According to HSE06 hybrid DFT, H_i in a-In-Ga-Zn-O (In:Ga:Zn = 2:1:1) (mean over 5 sites with 1 In + 1 Ga around the site, Fermi level at the conduction band minimum, against ½H2) (remark: a learned potential made the glass; not checked against measurements) has an energy of formation at charge -1, taking only the hydride form for charge -1 of 1.20 eV.
According to RPBE//rev-vdW-DF2, one ruthenium atom adsorbed on the (0001) surface of ruthenium already carrying 5.9 iodine atoms per square nanometer (1.02 nm² surface supercell) (remark: the same calculation in rev-vdW-DF2 missed its lab check on clean surfaces) has a formation energy referenced to solid Ru of 1.40 eV and a change in adsorption energy relative to the clean surface (positive = weaker binding) of 0.17 eV.
At the r2SCAN meta-GGA level, F interstitial in amorphous InGaZnO4 (cooling rate 3 K/ps) (site of a threefold-coordinated fluoride anion at charge -1, F bound to In at 2.17 and 2.23 Å and Zn at 2.47 Å, EF at the bottom of the conduction band, ½F2 reference) (remark: a learned potential made the glass; not checked against measurements; one site in one model) shows a charged-state formation energy (q = -1) of -3.02 eV.
According to HSE06 (relaxed in HSE06), O_i in a-In-Ga-Zn-O (In:Ga:Zn = 3:1:1) (at a site where it rests at charge 0 as a peroxide ion, with O bonded to Ga at 1.89 Å, In at 2.23 Å, and O bonded to Zn at 2.03 Å, In at 2.24 Å, Fermi level at the conduction band minimum, against ½O2) (remark: a learned potential made the glass; not checked against measurements, and a related check on crystals missed; one site in one model) has a charged-state formation energy (q = 0) of 0.55 eV, a charged-state formation energy (q = -1) of 0.68 eV and a charged-state formation energy (q = -2) of -0.46 eV.
At the optB88-vdW//rev-vdW-DF2 level, Al(C2H5)3Cl adsorbed on Al-terminated Al3Ti(110) (remark: the same calculation in rev-vdW-DF2 missed its lab check) shows an E_f (vs. Al(s), CH4(g), HCl(g), H2(g)) of 1.54 eV.
According to HISS, F interstitial in amorphous Ga-Zn-O (Ga:Zn = 2:1) (at a site where it rests at charge -1 as a fluoride ion, with F bonded to Ga at 1.87 Å, Fermi level at the conduction band minimum, against ½F2) (remark: a learned potential made the glass; not checked against measurements; one site in one model) has a charged-state formation energy (q = -1) of -4.27 eV.
At the DD-PBE0 level, O interstitial in amorphous In-Zn-O (In:Zn = 1:2) (at a site where it rests at charge 0 as a peroxide ion, with O bonded to Zn at 1.97 Å, Zn at 2.08 Å, and O bonded to In at 2.13 Å, In at 2.23 Å, Zn at 2.42 Å, Fermi level at the conduction band minimum, against ½O2) (remark: a learned potential made the glass; not checked against measurements, and a related check on crystals missed; one site in one model) shows a charged-state formation energy (q = 0) of 1.14 eV and a charged-state formation energy (q = -2) of -0.25 eV.
According to RPBE//rev-vdW-DF2, SiHCH2CHCH2 on the mixed nickel/silicon-terminated NiSi (111) surface (remark: the same calculation in rev-vdW-DF2 missed its lab check; the surface itself rearranges) has a formation energy (gas-phase references: CH4, SiH4, H2) of 2.26 eV.